Within r2SCAN, In5Ga (Cmmm) is found to have an average Bader volume of In of 25.5 Å3 and an average Bader volume of Ga of 22.6 Å3.
tetragonal KNaHgTe₂ (I-4m2) was studied in r2SCAN+rVV10, where its average Bader volume of K equals 24.6 Å3, its average Bader volume of Na equals 9.1 Å3, its average Bader volume of Hg equals 31.0 Å3 and its average Bader volume of Te equals 49.1 Å3.